Calculated properties

formula, symmetry, case, functional, remark, result, measured
Sb2Se2Te, -, "arsenic replacing tellurium (As_Te) in a sheet, 14.3% As substitution", PBE+D3, -, work function 5.4 eV, -
ferroelectric lithium tantalate(11-20) slab, -, 7.8 Å thin film, DFT (LDA), -, ionization potential 7.2 eV, -
AlTaTe4, P2/m, -, PBE+D3(BJ), -, energy of formation -0.3 eV per atom, -
Sr2CoH6(111) slab, Fm-3m, 4.3 Å thin film, DFT-PBE, -, work function 1.3 eV, -
hafnium indium carbide MAX phase, -, "phosphorus replacing carbon (P_C), substituted fraction x = 1/8", DFT (LDA), -, substitution energy 0.6 eV, -
Hf3CN2, P21/m, "neutral C interstitial, 24-atom cell", LAK, -, density of states within about 0.4 eV of the Fermi level 0.200 states/eV per atom, -
silicon diphosphide, Pbam, "nanosheet, 3-layer slab", PBE+D3(BJ), -, ionization potential 5.1 eV, -
CdHgPI, Pmm2, "neutral antisite phosphorus on the iodine sublattice (P_I), 32 atoms per supercell, pure elements as reference", MACE-MPA-0 (machine-learned potential), -, defect formation energy 1.8 eV, -
delafossite PdCoO2(11-20) slab, R-3m, 7.0 Å thin film, SevenNet-0 (machine-learned potential), -, surface energy 0.7 J/m², -
Hf2Sn2S3Te5, Pm, -, r2SCAN+rVV10, -, density of states within about 0.4 eV of the Fermi level 0.256 states/eV per atom, -
CrMnB8, C2/m, -, MACE-MPA-0 (machine-learned potential), -, bulk modulus 297 GPa, -
TaW2MoN4, P3m1, -, DFT-PBE, -, density of states within about 0.2 eV of the Fermi level 0.326 states/eV per atom; shear modulus (Hill average) 218.5 GPa; Young's modulus (Hill average) 543.8 GPa; elastic constant C11 628.8 GPa; elastic constant C12 215.5 GPa; elastic constant C13 193.1 GPa, -
galena (lead(II) sulfide), -, -, GW (G0W0 from PBEsol), -, calculated band gap 0.8 eV, band gap 0.4 eV (bulk)
ZrTiVN3, P3m1, "(11-20) surface, 9.1 Å film", DFT (r2SCAN), doubtful: the gap is so narrow that the bands may be crossed or inverted, calculated smallest direct gap 0.042 eV, -
RuCoPtNi, P4mm, "copper replacing cobalt (Cu_Co), 12.5% Cu substitution", DFT-PBE, -, density of states within about 0.4 eV of the Fermi level 1.301 states/eV per atom; spin polarisation near the Fermi level -10.68 %; net spin moment of the cell 6.809 μB; largest spin moment on one atom 1.151 μB, -
Nb3Mo3N4, P4mm, -, SevenNet-0 (machine-learned potential), -, energy of formation -0.7 eV per atom, -
niobium disulphide, -, nanosheet, DFT-PBE, -, work function 6.1 eV, -
HfZrCu(100) slab, I4mm, 6.3 Å thin film, r2SCAN+SOC, -, density of states within about 0.2 eV of the Fermi level 1.098 states/eV per atom, -
CoSBr, Pmmn, "nanosheet, 1 ML", rev-vdW-DF2, -, density of states within about 0.2 eV of the Fermi level 0.322 states/eV per atom, -
SrTiO3, Amm2, "neutral Ti vacancy, 30-atom cell", DFT-PBEsol, -, net spin moment of the cell 4 μB; largest spin moment on one atom 0.414 μB, -
Ta2NbWO8, P-1, -, DFT-PBEsol, -, energy of formation -2.5 eV per atom, -
CuZnO2, P3m1, -, DFT-PBEsol, -, lattice constant a 3.182 Å; lattice constant c 5.256 Å, -
SiMoN2, P3m1, -, DFT-PBE, -, lattice constant a 2.895 Å; lattice constant c 5.825 Å, -
Hf2VSe6, C2/m, -, PBE+D3(BJ), -, net moment 0.1 μB per atom, -